Simulation summary

Within r²SCAN-L, Zr2NbCN in C2, No. 5 is found to have a density of states N(E) averaged over approximately EF ± 0.2 eV of 0.373 states/eV per atom.
ordered Ga0.25Al0.75N in P-4m2, No. 115 (ε_biax = +2% in the (100) plane) was studied in PBEsol, where its lowest Γ-point phonon frequency excluding acoustic modes (imaginary reported as negative) equals 178.0 cm⁻¹, its κl,avg (300 K) equals 95.67 W/mK, its lattice thermal conductivity perpendicular to the c axis at 300 K equals 114.8 W/mK, its c-axis lattice thermal conductivity at 300 K equals 57.52 W/mK and its average κL at 300 K (isotopically pure) equals 98.62 W/mK.
Within r2SCAN, magnesium boronitride in P4/mmm, No. 123 is found to have a lowest Γ-point phonon frequency excluding acoustic modes (imaginary reported as negative) of 152.2 cm⁻¹, a κl,avg (300 K) of 17.05 W/mK, a lattice thermal conductivity perpendicular to the c axis at 300 K of 18.75 W/mK and an average κL at 300 K (isotopically pure) of 17.58 W/mK.
Within r2SCAN, Sr2ZnSeO6 in Fm-3m, No. 225 (remark: doubtful) is found to have a direction-averaged hole mass mh (harmonic mean) of 1.138 m_e.
Within HSE06, TaPdAl in I4mm, No. 107 is found to have a bulk modulus K of 188 GPa.
Within SevenNet-0 (machine-learned potential), Lu7InO12 in Pm is found to have a lowest Γ-point phonon frequency excluding acoustic modes (imaginary reported as negative) of -66.09 cm⁻¹.
Within r2SCAN, BeHgGeS4 in I-4, No. 82 is found to have an E_form of -0.6 eV atom⁻¹.
Cu2SiO4 in I-42d, No. 122 (ε_biax = +0.8% in the (001) plane) was studied in LDA+U, where its magnetic moment equals 0.3 μ_B/atom.
MgCd2S2Te in P3m1, No. 156 (P = 3 GPa) was studied in MS2, where its calculated band-gap energy equals 0.5 eV.
CsNa2TaS4 in I-42m was studied in r2SCAN, where its V/N equals 30 Å³ per atom.
SnPtS2Te2 in P3m1, No. 156 was studied in rVV10 (remark: doubtful: it relaxed to a cell whose proportions differ from the given one's by over 8%), where its bulk modulus K equals 43 GPa.
Ga4Al2BP7 in R3m, No. 160 was studied in r2SCAN, where its direction-averaged hole mass mh (harmonic mean) equals 0.279 m_e.
Within LDA, Ti6Zn4AlCd in C2/m, No. 12 (remark: doubtful: it includes the strain energy of another functional's geometry) is found to have a mixing enthalpy with respect to Cmmm Ti3Zn2Cd and Cmmm Ti3Zn2Al of -0.748 meV atom⁻¹.
CsScS2 in P63/mmc, No. 194 was studied in r2SCAN, where its E_form equals -2.0 eV atom⁻¹.
Within r2SCAN, ScYO2 in R-3m, No. 166 (constrained to the LaYO2 lattice) (remark: without LO-TO splitting) is found to have a highest Γ-point phonon frequency of 473 cm⁻¹.
Within mBEEF, AcCuTeO6 in P312, No. 149 is found to have an E_form of -1.9 eV atom⁻¹.
Within MS2, FrRb2Ag3Bi2 in R-3m, No. 166 is found to have a CBM effective mass of 0.27 m_e.
Within r²SCAN+SOC, ZnTiPt6 in P4/mmm, No. 123 is found to have a V/N of 15 Å³ per atom.
Ta3W2Cu in P4/mmm, No. 123 was studied in HISS, where its V/N equals 16 Å³ per atom.
WMoTe4 in Cmm2 was studied in SCAN, where its calculated band-gap energy equals 1.0 eV.
Mg2YCu2 in I4/mmm, No. 139 (constrained to the Mg2YPd2 lattice) was studied in PBEsol, where its density of states N(E) averaged over approximately EF ± 0.2 eV equals 0.579 states/eV per atom.
Within PBEsol, ordered Mg0.5Zn0.5O in P-4m2, No. 115 (ε_biax = -1.5% in the (001) plane) is found to have a V/N of 12 Å³ per atom.
Within GW (G₀W₀@PBE), magnesium dicarbide in P42/mnm, No. 136 is found to have a calculated band-gap energy of 4.3 eV.
Cu2CdTiS2Se2 in Fmm2, No. 42 was studied in SevenNet-l3i5 (machine-learned potential) (remark: without LO-TO splitting), where its highest Γ-point phonon frequency equals 383 cm⁻¹.